When the band of the antisymmetric C-H stretch of CH3 bonded to Si (6 modes per cell) at the reacting site after the step SiMe3(NMe2) → SiMe3* + NMe2* on bare InP(110) (1.5 nm² cell) is calculated with rev-vdW-DF2 (remark: the product may have lower forms), the mean length of the stretching bonds is 1.103 Å.
When an O atom (bonded to 3 In and 1 Zn; 3.76 Å from the defect) at an O vacancy holding one H (charge -1; as H on metal; the missing O was bonded to 1 In and 2 Zn; nearest metals Zn at 1.9 Å, Zn at 2.0 Å, In at 2.4 Å, In at 2.7 Å and Zn at 2.8 Å) in amorphous multicomponent oxide with In, Ga and Zn cations in a mole ratio of 5:1:6 is calculated with r²SCAN (remark: not checked against measurements; a learned potential made the glass; metals trap two of the electrons, and in HSE06 such forms are almost never as stable as charge +1; without the cell's charged background, about 0.2 eV higher per unit of positive charge; with the core hole its sign may differ), the initial-state O 1s binding-energy shift (relative to its element's mean in the defect-free film) is 0.37 eV and the initial-state O 1s binding-energy shift (relative to the same atom without the defect) is 0.41 eV.
We ran TASK on interstitial O near the interface of HfO2 on Ge(001) (1.1 Å into the Ge from interface 1, the upper (001) face of Ge against HfO2, bonded to 2 Ge at charge +2, bonded to 1 Ge + 1 Hf at charge -2) (remark: one site in one model; includes a wider rearrangement of the stack; its rebonding leaves an atom further out short of a bond; not converged with the cell's size; its depth differs with its charge; the same calculation in HSE06 missed its lab check) and found that its effective correlation energy U (charge 0) is 2.28 eV and its effective correlation energy U (charge -1) is -1.43 eV.
When the reaction Ni(EtCp)2* → Ni(cyclo[C(CHCH3)CHCHCHCH])(EtCp)* + H* on Ni/Si-terminated NiSi(111) precovered with 3.9 I per nm² (cell cross-section 1.54 nm^2) is calculated with harmonic transition-state theory on optB88-vdW//rev-vdW-DF2 (remark: the same calculation in rev-vdW-DF2 missed its lab check on clean surfaces' barriers; the layer rearranges into a higher form than its reference, and a lower one may exist; may be too fast, as any rise to the separated fragments isn't counted), the log10 of the forward rate constant in s⁻¹ (200 °C) is 4.4, the log10 of the forward rate constant in s⁻¹ (300 °C) is 5.9 and the log10 of the forward rate constant in s⁻¹ (400 °C) is 7.0.
We ran r²SCAN+rVV10 on a surface Hf atom (bonded to 3 O and 4 F, and to I of the adsorbate; 2.3 Å below the adsorbate-free surface's top heavy atom) beside intact adsorbed HfI4 on fluorinated monoclinic HfO$_2$(-111) surface (18.3 F/nm²) (θ = 0.76 nm⁻²) (remark: the surface is metastable, as it has a lower form; at best metastable, as a reacted form is lower; a bond of the surface opens) and found that its shortest bond length Hf-O is 1.98 Å, its longest bond length Hf-O is 2.26 Å, its shortest bond length Hf-F is 2.12 Å, its longest bond length Hf-F is 2.25 Å and its bond length Hf-I (to the adsorbate) is 2.96 Å.
When α-Ga2O3 (R-3c) with Ce on 1.56% of the Ga sites (6.5×10²⁰ cm⁻³) (periodic array of neutral dopants, at the undoped r2SCAN lattice, no spin-orbit coupling) is calculated with r²SCAN (remark: not checked against measurements; dopant states pin the Fermi level, so the carrier count is an estimate), the mean energy of the second-lowest minority-spin Ce f level in the conduction band (above the valence band edge) is 6.45 eV, the bottom of the second-lowest minority-spin Ce f level in the conduction band (above the valence band edge) is 6.37 eV, the top of the second-lowest minority-spin Ce f level in the conduction band (above the valence band edge) is 6.53 eV, the filling of the second-lowest minority-spin Ce f level in the conduction band is 0.0 % and the share on Ce of the second-lowest minority-spin Ce f level in the conduction band is 68 %.
We ran r²SCAN-D4//ωB97X-D3(BJ) on GeH$_4$ + SiF$_2$ → GeH$_3$SiHF$_2$ (insertion, gas phase) and found that its reaction enthalpy at 298 K is -152.4 kJ/mol.
When the aqueous cleavage of the Si-P bond of SiH2(OH)-PH2 (a cluster model of phosphorus-doped silicon) by NH2O⁻ (3 further explicit waters, etchant at 1 mol/L, associative path) is calculated with ωB97M-V/SMD//B3LYP-D4 (remark: this method missed its lab check), the Gibbs energy of the product complex relative to the separated reactants (25 °C) is -81.5 kJ/mol.
We ran LDA on polar orthorhombic HfO$_2$ (space group Pca2_1) with 6.25% of the cations replaced by Mg and 6.25% by W (relaxed lattice parameters and positions (zero stress), one Hf$_{28}$Mg$_2$W$_2$O$_{64}$ SQS, no configurational averaging) (remark: not checked against measurements) and found that its lattice constant a is 5.172 Å, its lattice constant b is 4.957 Å and its lattice constant c is 4.986 Å.
When the Cl-Cl pair (Cl$_{O}$–Cl$_{O}$) in sapphire (alumina) (charge +1, spin 1/2, about C1 symmetry, nucleus: Cl with 3 Al at 2.13 to 2.28 Å, part of the defect, 2.86 Å from the atom with the most spin) is calculated with r²SCAN on HSE06 geometries (remark: this charge is never the stable one; the isotropic part lacks core polarization; in a test radical the isotropic part was over 25% off the all-electron value), the isotropic ³⁵Cl hyperfine coupling a is 2.40 MHz and the axial ³⁵Cl hyperfine coupling b (A∥ = a + 2b) is 0.14 MHz.
When a freestanding 0.67-nm-thick (101)-oriented thin film of Os$_2$Al$_3$ (I4/mmm, #139) (11 atomic layers, symmetric Al termination, as-cut d$_{12}$ = 0.59 Å to the subsurface Al layer) is calculated with r²SCAN (remark: not checked against measurements), the excess energy over the bulk crystal (0 K, surplus atoms referred to Al metal) is 0.470 eV/atom and the excess energy per nominal surface area (0 K, surplus atoms referred to Al metal) is 1.84 J/m².
We ran r²SCAN with semicore states on an O atom (bonded to 1 In and 2 Ga at 1.84 to 2.11 Å) in amorphous multicomponent oxide with In, Ga and Zn cations in a mole ratio of 1:4:1 (quenched sample no. 3, free of defects) (remark: such values missed their lab check; a learned potential made the glass) and found that its quadrupole coupling C_Q of ¹⁷O is 5.88 MHz.
When the reaction CoCl2* + NH3(g) → CoCl2(NH3)* at a top Co atom (originally bonded to 5 O) on adsorbate-free CoO(100) (1.42 nm^2 surface supercell) is calculated with rev-vdW-DF2//r²SCAN+rVV10 (remark: not checked against measurements; its electronic state is in doubt), the reaction energy of the ligand's uptake is -0.74 eV.
When an N vacancy near the interface of HfO2 on GaN(0001) (1.5 Å into the GaN from interface 1, the Ga face, (0001), of GaN against HfO2, at a site bonded to 4 Ga) is calculated with HSE06 (remark: one site in one model), the net spin moment (charge state 0) is 1 μB, the shortest distance across the vacancy, Ga-Ga (charge state 0) is 2.99 Å and the largest Hirshfeld spin of one atom, on Ga (charge state 0) is 0.17 μB.
When the N-Ge pair (N$_{O}$–Ge$_{Ga}$) in β-gallium oxide (charge +1, spin 1/2, on the Ga site with 4 O at a mean 1.84 Å and the O site with 3 Ga at a mean 1.87 Å, about C1 symmetry, nucleus: Ga with 3 O at 1.83 to 1.86 Å and 1 N at 1.91 Å, 1.91 Å from the atom with the most spin) is calculated with PBEsol on HSE06 geometries (remark: the isotropic part lacks core polarization), the isotropic ⁶⁹Ga hyperfine coupling a is -91.1 MHz and the axial ⁶⁹Ga hyperfine coupling b (A∥ = a + 2b) is 2.06 MHz.
We ran r²SCAN on a Pd dopant on a Nb site (Pd$_{Nb}$) in niobium nitride (P-6m2, #187) (chemical potentials bounded by the elemental phases or spontaneous vacancy formation, competing compounds not considered) (remark: not checked against measurements) and found that its solution energy (Nb-rich, Pd from bulk Pd) is 4.08 eV and its solution energy (N-rich, Pd from bulk Pd) is 1.42 eV.
We ran rev-vdW-DF2 on r²SCAN+rVV10 geometries on the reaction P-O + H2S → P-SH + H-O of one molecule with one P-O bond in phosphosilicate glass (P/Si molar ratio 0.125, simulated as Si$_{32}$P$_4$O$_{74}$) (at a representative 1.56 Å P–O bond, attacked P coordinated by 4 O, leaving O by 1 P and 1 Si, P–O–Si angle 153°) (remark: not checked against measurements; the glass is a bond-switching model) and found that its energy of the molecule beside the bond before it reacts (relative to the free gas and the empty glass) is 0.46 eV.
We ran HSE06-D3//r²SCAN+rVV10 on NF$_3$ on anatase TiO$_2$(101) fluorinated to 5.2 nm⁻² terminal F plus 5.2 nm⁻² bridging F (intact molecule, surface coverage 0.86 nm^-2) (remark: not checked against measurements) and found that its adsorption energy (negative if bound) is -0.16 eV.
When Ge_i in a-SiBCN:H (8% H) (q = +4, midgap Fermi level, mean over the most stable site in each supercell) is calculated with DD-PBE0 on r²SCAN geometries (remark: not checked against measurements; the glass is a bond-switching model; the guest binds to a flaw of the glass in some cells; charge or spin leaves the guest in some cells; the glass settled further in some cells; this method may prefer other sites), the solution energy (against a free Ge atom) is 0.86 eV.
When the HCl* dissociation step to Cl* + H* on CoAl(110), Al/Co termination, 7.7 Cl per nm² precoverage (cell cross-section 0.91 nm^2) is calculated with harmonic transition-state theory on rev-vdW-DF2 (remark: this method missed its lab check on clean surfaces' barriers; the saddle is mainly another motion than the bond's breaking), the log10 of the forward rate constant in s⁻¹ (200 °C) is 9.0, the log10 of the forward rate constant in s⁻¹ (300 °C) is 9.5, the log10 of the forward rate constant in s⁻¹ (400 °C) is 9.9 and the log10 of the backward rate constant in s⁻¹ (300 °C, per site at unit coverages) is 1.1.
We ran rev-vdW-DF2 on Ru(EtCp)2 adsorbed on Al-terminated RuAl(100) precovered with 22.3 Ru per nm² (cell cross-section 1.61 nm^2) (remark: an adsorbate's ring lies on the surface, and has nearly left its metal; it may split as it lands; the search may have missed a lower arrangement of the layer) and found that its net Bader charge on the adsorbate is -0.89 e, its work function change on adsorption is -0.91 eV and its highest harmonic wavenumber of the adsorbate is 3025 cm-1.
We ran HSE06 ΔSCF on r²SCAN+rVV10 geometries on an O atom (in Cl2MoO2; bonded to Mo, and to Sn of the surface) of reacted MoO2Cl2 (turned into Cl2FMoO2 (with F from the slab, on F and Sn)) on SnO$_2$(110) (rutile, fluorinated, 4.7 terminal F nm⁻² + 4.7 bridging F nm⁻²) (θ = 0.78 nm⁻²) (remark: its lab check passed, but had no case like this; other products may be lower) and found that its core-level O 1s binding energy (from the vacuum level of the adsorbate-free surface, calibrated to one measured line) is 537.18 eV and its core-level O 1s binding-energy shift (relative to the substrate's own line) is -1.56 eV.
We ran harmonic transition-state theory on RPBE//rev-vdW-DF2 on (CH$_3$)$_3$CNH$_2$(a) → CH$_3$C(CH$_2$)(CH$_3$)NH$_2$(a) + H(a) on the Mo(110) surface with a preadsorbed chlorine density of 8.0 atoms/nm² (cell cross-section 1.12 nm^2) (remark: the layer rearranges into a higher form than its reference, and a lower one may exist; the barrier may be too high, as the path starts above the reactants' lowest state; may be too fast, as any rise to the separated fragments isn't counted; the reactant is unbound in this method, so this means little) and found that its log10 of the forward rate constant in s⁻¹ (200 °C) is -7.5, its log10 of the forward rate constant in s⁻¹ (300 °C) is -4.2 and its log10 of the forward rate constant in s⁻¹ (400 °C) is -1.8.
We ran PBEsol ΔSCF on r²SCAN+rVV10 geometries on an N atom (in C6H20AlN3; bonded to H, 2 C and Al; donating an H bond to O; N-C 1.48 Å, N-Al 1.99 Å) of reacted Al(NMe2)3 (turned into C6H20AlN3 (with H2 from the slab, on O)) on (0001) surface of α-quartz (SiO$_2$) with 9.7 geminal silanol groups per nm² (θ = 0.70 nm⁻²) (remark: not checked against measurements; other products may be lower) and found that its core-level N 1s binding-energy shift (relative to N bonded to 2 C and Al in gaseous Al(NMe2)3) is 2.90 eV.